formula & symmetry & method & result \\
\hline
Y2MnO8As & #119 & r²SCAN+U & rms displacement along one axis at 298 K (Y) 0.067 Å; rms displacement along one axis at 298 K (Mn) 0.065 Å; rms displacement along one axis at 298 K (As) 0.063 Å; rms displacement along one axis at 298 K (O) 0.093 Å \\
HgCu2GeSe2S2 & #5 & r²SCAN & rms displacement along one axis at 298 K (Cu) 0.134 Å; rms displacement along one axis at 298 K (Hg) 0.146 Å; rms displacement along one axis at 298 K (Ge) 0.092 Å; rms displacement along one axis at 298 K (Se) 0.102 Å; rms displacement along one axis at 298 K (S) 0.102 Å \\
CoCrV4O12 & P1 & r²SCAN+U & rms displacement along one axis at 298 K (Co) 0.091 Å; rms displacement along one axis at 298 K (Cr) 0.077 Å; rms displacement along one axis at 298 K (V) 0.089 Å; rms displacement along one axis at 298 K (O) 0.116 Å \\
CrTmO4 & #98 & r²SCAN+U & rms displacement along one axis at 298 K (Tm) 0.067 Å; rms displacement along one axis at 298 K (Cr) 0.064 Å; rms displacement along one axis at 298 K (O) 0.093 Å \\
NiLaTeO6 & #5 & r²SCAN+U & rms displacement along one axis at 298 K (La) 0.079 Å; rms displacement along one axis at 298 K (Ni) 0.066 Å; rms displacement along one axis at 298 K (Te) 0.062 Å; rms displacement along one axis at 298 K (O) 0.088 Å \\
AgAlSnTe4 & I-4 & r²SCAN+rVV10 & rms displacement along one axis at 298 K (Ag) 0.158 Å; rms displacement along one axis at 298 K (Al) 0.130 Å; rms displacement along one axis at 298 K (Sn) 0.119 Å; rms displacement along one axis at 298 K (Te) 0.127 Å \\
IrO2F & #9 & r²SCAN & rms displacement along one axis at 298 K (Ir) 0.053 Å; rms displacement along one axis at 298 K (O) 0.080 Å; rms displacement along one axis at 298 K (F) 0.083 Å \\
MnTlAs3S6 & #159 & r²SCAN & rms displacement along one axis at 298 K (Tl) 0.193 Å; rms displacement along one axis at 298 K (Mn) 0.136 Å; rms displacement along one axis at 298 K (As) 0.140 Å; rms displacement along one axis at 298 K (S) 0.146 Å \\
MnMg4Te4S & #82 & r²SCAN+rVV10 & rms displacement along one axis at 298 K (Mg) 0.135 Å; rms displacement along one axis at 298 K (Mn) 0.138 Å; rms displacement along one axis at 298 K (Te) 0.127 Å; rms displacement along one axis at 298 K (S) 0.118 Å \\
Mg3Ga2Se6 & R3 & r²SCAN+rVV10 & rms displacement along one axis at 298 K (Mg) 0.126 Å; rms displacement along one axis at 298 K (Ga) 0.113 Å; rms displacement along one axis at 298 K (Se) 0.117 Å \\
MnZn4S5 & #156 & r²SCAN & rms displacement along one axis at 298 K (Zn) 0.104 Å; rms displacement along one axis at 298 K (Mn) 0.113 Å; rms displacement along one axis at 298 K (S) 0.095 Å \\
PdFeNi2O6 & #146 & r²SCAN+U & rms displacement along one axis at 298 K (Ni) 0.061 Å; rms displacement along one axis at 298 K (Fe) 0.067 Å; rms displacement along one axis at 298 K (Pd) 0.054 Å; rms displacement along one axis at 298 K (O) 0.072 Å \\
Ag2BaSiS4 & #23 & r²SCAN & rms displacement along one axis at 298 K (Ag) 0.179 Å; rms displacement along one axis at 298 K (Ba) 0.114 Å; rms displacement along one axis at 298 K (Si) 0.095 Å; rms displacement along one axis at 298 K (S) 0.111 Å \\
WO8P2 & #12 & r²SCAN+rVV10 & rms displacement along one axis at 298 K (W) 0.066 Å; rms displacement along one axis at 298 K (P) 0.072 Å; rms displacement along one axis at 298 K (O) 0.101 Å \\
CdHg2Te2S & #36 & r²SCAN+rVV10 & rms displacement along one axis at 298 K (Hg) 0.201 Å; rms displacement along one axis at 298 K (Cd) 0.158 Å; rms displacement along one axis at 298 K (Te) 0.151 Å; rms displacement along one axis at 298 K (S) 0.134 Å \\
ZnCu2SiTe3S & #8 & r²SCAN & rms displacement along one axis at 298 K (Cu) 0.123 Å; rms displacement along one axis at 298 K (Zn) 0.117 Å; rms displacement along one axis at 298 K (Si) 0.092 Å; rms displacement along one axis at 298 K (Te) 0.096 Å; rms displacement along one axis at 298 K (S) 0.096 Å \\
SrZn2WN4 & I-42m & r²SCAN & rms displacement along one axis at 298 K (Sr) 0.092 Å; rms displacement along one axis at 298 K (Zn) 0.086 Å; rms displacement along one axis at 298 K (W) 0.062 Å; rms displacement along one axis at 298 K (N) 0.086 Å \\
Ga5P3Se2S & #25 & r²SCAN & rms displacement along one axis at 298 K (Ga) 0.092 Å; rms displacement along one axis at 298 K (P) 0.084 Å; rms displacement along one axis at 298 K (Se) 0.094 Å; rms displacement along one axis at 298 K (S) 0.111 Å \\
VSc2CaO6 & #1 & r²SCAN+U & rms displacement along one axis at 298 K (Ca) 0.083 Å; rms displacement along one axis at 298 K (Sc) 0.068 Å; rms displacement along one axis at 298 K (V) 0.064 Å; rms displacement along one axis at 298 K (O) 0.079 Å \\
WScMg2O6 & #1 & r²SCAN+U & rms displacement along one axis at 298 K (Mg) 0.073 Å; rms displacement along one axis at 298 K (Sc) 0.063 Å; rms displacement along one axis at 298 K (W) 0.054 Å; rms displacement along one axis at 298 K (O) 0.073 Å \\
Nb4MgO10 & #1 & r²SCAN & rms displacement along one axis at 298 K (Mg) 0.076 Å; rms displacement along one axis at 298 K (Nb) 0.058 Å; rms displacement along one axis at 298 K (O) 0.077 Å \\
CdCu2GeTe2Se2 & #42 & r²SCAN+rVV10 & rms displacement along one axis at 298 K (Cu) 0.138 Å; rms displacement along one axis at 298 K (Cd) 0.137 Å; rms displacement along one axis at 298 K (Ge) 0.101 Å; rms displacement along one axis at 298 K (Te) 0.110 Å; rms displacement along one axis at 298 K (Se) 0.109 Å \\
Al4CdAs4Se & #160 & r²SCAN & rms displacement along one axis at 298 K (Cd) 0.131 Å; rms displacement along one axis at 298 K (Al) 0.095 Å; rms displacement along one axis at 298 K (As) 0.090 Å; rms displacement along one axis at 298 K (Se) 0.111 Å \\
Ni2SrTeO6 & #146 & r²SCAN+U & rms displacement along one axis at 298 K (Sr) 0.083 Å; rms displacement along one axis at 298 K (Ni) 0.072 Å; rms displacement along one axis at 298 K (Te) 0.056 Å; rms displacement along one axis at 298 K (O) 0.081 Å \\
CaBa2Si4B2O14 & #121 & r²SCAN & rms displacement along one axis at 298 K (Ba) 0.091 Å; rms displacement along one axis at 298 K (Ca) 0.082 Å; rms displacement along one axis at 298 K (Si) 0.070 Å; rms displacement along one axis at 298 K (B) 0.072 Å; rms displacement along one axis at 298 K (O) 0.097 Å \\
AlGaMgTe3Se & #1 & r²SCAN+rVV10 & rms displacement along one axis at 298 K (Mg) 0.130 Å; rms displacement along one axis at 298 K (Ga) 0.114 Å; rms displacement along one axis at 298 K (Al) 0.117 Å; rms displacement along one axis at 298 K (Te) 0.115 Å; rms displacement along one axis at 298 K (Se) 0.116 Å \\
GeS & P63mc & r²SCAN+rVV10 & rms displacement along one axis at 298 K (Ge) 0.142 Å; rms displacement along one axis at 298 K (S) 0.144 Å \\
Mn2ZnGeO6 & #146 & r²SCAN+U & rms displacement along one axis at 298 K (Zn) 0.083 Å; rms displacement along one axis at 298 K (Mn) 0.065 Å; rms displacement along one axis at 298 K (Ge) 0.060 Å; rms displacement along one axis at 298 K (O) 0.074 Å \\
Zn5SeS4 & I-4m2 & r²SCAN & rms displacement along one axis at 298 K (Zn) 0.105 Å; rms displacement along one axis at 298 K (Se) 0.094 Å; rms displacement along one axis at 298 K (S) 0.092 Å \\
double perovskite IrPr2NaO6 & - & r²SCAN & rms displacement along one axis at 298 K (Na) 0.085 Å; rms displacement along one axis at 298 K (Pr) 0.076 Å; rms displacement along one axis at 298 K (Ir) 0.058 Å; rms displacement along one axis at 298 K (O) 0.087 Å \\
Cu2MnSnSe2S2 & C2 & r²SCAN & rms displacement along one axis at 298 K (Cu) 0.137 Å; rms displacement along one axis at 298 K (Mn) 0.117 Å; rms displacement along one axis at 298 K (Sn) 0.100 Å; rms displacement along one axis at 298 K (Se) 0.105 Å; rms displacement along one axis at 298 K (S) 0.105 Å \\
YScGe2O7 & C2 & r²SCAN & rms displacement along one axis at 298 K (Y) 0.079 Å; rms displacement along one axis at 298 K (Sc) 0.070 Å; rms displacement along one axis at 298 K (Ge) 0.068 Å; rms displacement along one axis at 298 K (O) 0.099 Å \\